Calculated properties

compound, case, functional, remark, result
α-cristobalite SiO₂(101) with a single-silanol density of 4.9 nm⁻², "band of the Mo-O stretch of O bonded to Mo (one mode per cell) at the reacting site before the step O-MoOCl3* + H → O-MoOCl2* + HCl (earlier: MoOCl4 binds at O-H and loses Cl as HCl), 1.6 nm² per periodic cell", GGA-PBEsol, -, mean length of the stretching bonds 1.658 Å
(2×1) Si(001) with H termination everywhere else, "band of the antisymmetric C-H stretch of CH3 bonded to Si (2 modes per cell) at the reacting site after the step SiH3CH3(g) → SiH3* + CH3* (at the two atoms of one dimer (bare Si and bare Ge)), 2.4 nm² per periodic cell", GGA-PBEsol, the product may have lower forms, mean length of the stretching bonds 1.103 Å
β-Si₃N₄(0001) functionalized with NH₂ at 6.0/nm² and NH at 6.0/nm², "band of the antisymmetric N-H stretch of weakly hydrogen-bonded NH2 bonded to Hf and Si (one mode per cell) at the reacting site before the step N-Hf(NH2)(NMe2)2* + NH3 → N-Hf(NH2)2(NMe2)* + HNMe2 (earlier: Hf(NMe2)4 binds at N-H and loses NMe2 as HNMe2, then NH3 replaces the grafted group's NMe2 with NH2, releasing HNMe2), 1.5 nm² per periodic cell", r2SCAN+rVV10, -, mean length of the stretching bonds 1.016 Å; Cartesian force constant between the bond's two atoms (along the bond) 40.3 eV/Å²; hydrogen-bond length from H to N 2.59 Å
pristine Ru(0001) slab, "band of the antisymmetric C-H stretch of CH3 bonded to Al (2 modes per cell) at the reacting site after the step AlMe3 → AlMe2* + Me*, 1.0 nm² per periodic cell", r2SCAN+rVV10, the product may have lower forms, mean length of the stretching bonds 1.095 Å; Cartesian force constant between the bond's two atoms (along the bond) 30.0 eV/Å²
a-InGaZnO₄ with 6.9 surface OH sites per nm², "band of the O-H stretch of OH bonded to Ga and In (one mode per cell) at the reacting site before the step O-H* + WF6 → O-WF5* + HF, 1.2 nm² per periodic cell", GGA-PBEsol, "one small patch, and a learned potential made the glass", mean length of the stretching bonds 0.975 Å
hydroxylated m-HfO₂(001) with 7.6 bridging OH/nm², "band of the O-H stretch of OH bonded to two Hf (the lower in wavenumber of 2 such; one mode per cell) at the reacting site after the step O-H* + O-MoO2Cl* → (O)2MoO2* + HCl (earlier: MoO2Cl2 binds at O-H and loses Cl as HCl), 1.1 nm² per periodic cell", rev-vdW-DF2, the product may have lower forms, mean length of the stretching bonds 0.972 Å